Al3RhRu2 (space group P-3m1) by DFT (PBEsol) -> computed energy band gap 0.0 eV
Al4As4GaP(010) slab (space group Imm2), 10.0 Å thick film by AM05 -> computed energy band gap 0.9 eV
Zr3Pt3ZnAl2, (010) film, about 12 Å thick ({10-10} on the underlying hexagonal axes) by SCAN+rVV10 -> computed energy band gap 0.0 eV
AgHS (space group Aem2) by rVV10 -> computed energy band gap 1.7 eV
Zr4OsRu3Fe4Sn4 (space group P-43m) by hybrid DFT (HSE06) -> computed energy band gap 1.2 eV
HfP2Sc(110) slab (space group I4_1/amd), 3.7 Å thick film by hybrid DFT (HSE06) -> computed energy band gap 0.0 eV
LaCO (space group C2/m), (010) surface, 4.0 Å film by HSE06@PBE -> computed energy band gap 5.0 eV
CoFeNi2Pt4 (space group I4/mmm) by DFT (r2SCAN) -> computed energy band gap 0.0 eV
LaScAgGa (space group F-43m), (110) surface, 10.1 Å film by HISS -> computed energy band gap 0.0 eV
SSb6Te8 (space group Cm), two-dimensional crystal, 1-layer slab by HSE06+D3 -> computed energy band gap 1.1 eV
GeI2La2 (space group C2/m) by r2SCAN+D3(BJ) -> computed energy band gap 0.6 eV
Co2CrIr(001) slab (space group Cmcm), 4.0 Å thick film by hybrid DFT (HSE06) -> computed energy band gap 0.0 eV
HZO(110) slab (space group I4_1/amd), 7.1 Å thick film by DFT (PBEsol) -> computed energy band gap 3.1 eV
AsCsZn(11-20) slab (space group P-6m2), 10.6 Å thick film by HISS+SOC -> computed energy band gap 1.8 eV
Au5Ni, thin (100)-oriented layer, ~13 Å slab cut parallel to {100} of the tetragonal parent structure, with Cu occupying the outermost Au sites by HSEsol+SOC -> computed energy band gap 0.0 eV
Al4CoGe2Sc2 (space group I4/mmm) by HISS -> computed energy band gap 0.0 eV
Ga10PdSr2 (space group I4/mmm) by DFT (r2SCAN) -> computed energy band gap 0.0 eV
CoCu2(001) slab (space group P2/m), 6.2 Å thick film by PBEsol+DMFT -> computed energy band gap 0.0 eV
Zr4ZnInC2 (space group P-6m2), (11-20) surface, 6.6 Å film by hybrid DFT (HSE06) -> computed energy band gap 0.0 eV
CS2Sc4Se (space group Cmmm) by DFT (PBEsol) -> computed energy band gap 0.0 eV
Al6BaPt (space group P4/mmm) by DFT-LDA -> computed energy band gap 0.0 eV
CaCl6RbV (space group P312) by DFT (r2SCAN) -> computed energy band gap 0.0 eV
I7Ta3Te (space group P6_3mc), two-dimensional crystal, number of layers: 2 by HISS+SOC -> computed energy band gap 0.8 eV
SrRhCoSi2 (space group I-4m2), (100) surface, 6.0 Å film by HISS -> computed energy band gap 0.0 eV
RhNiSi4 (space group R-3m) by OFR2 -> computed energy band gap 0.0 eV
PtCoGe, (010) film, about 9 Å thick (on the ordered crystal's own axes), with Ir for the outermost Co by hybrid DFT (HSE06) -> computed energy band gap 0.0 eV
As5BiSb2Se4Te8 (space group Pm) by rev-vdW-DF2 (remark: doubtful: the gap is so narrow that the bands may be crossed or inverted) -> computed energy band gap 0.1 eV
Al2CoCu2PtTa2 (space group P-4m2) by DFT-LDA -> computed energy band gap 0.0 eV
Nb2Si10TaW2(001) slab (space group Fmmm), 11.4 Å thick film by DFT (r2SCAN) -> computed energy band gap 0.0 eV
BiGaSr(010) slab (space group Pnma), 9.7 Å thick film by vdW-DF3-opt1 (remark: doubtful: the gap is so narrow that the bands may be crossed or inverted) -> computed energy band gap 0.1 eV
LaSeSn(100) slab (space group I4/mmm), 6.3 Å thick film by DFT-LDA -> computed energy band gap 0.0 eV
LiBaInCl6 (space group P312), (11-20) surface, 6.6 Å film by hybrid DFT (HSE06) -> computed energy band gap 4.7 eV